{"compound": "Ta2Co3Al", "space_group": "Cmmm", "method": "DFT (PBEsol)", "density of states within about 0.2 eV of the Fermi energy [states/eV per atom]": 0.961}